DFT results

Compound & System & Method & Remark & Quadrupole coupling C_Q of ⁷¹Ga [MHz] & Field-gradient asymmetry η \\
\hline
amorphous In-Ga-Zn oxide (In:Ga:Zn = 1:4:1) & Ga atom (bonded to 4 O; 3.98 Å from the defect) at interstitial H (charge +1; as a hydroxyl; nearest metals Zn at 2.4 Å, Ga at 2.6 Å, In at 2.7 Å, Ga at 2.9 Å and Ga at 3.3 Å) & DFT-r2SCAN & such values missed their lab check; a learned potential made the glass & -12.5 & 0.38 \\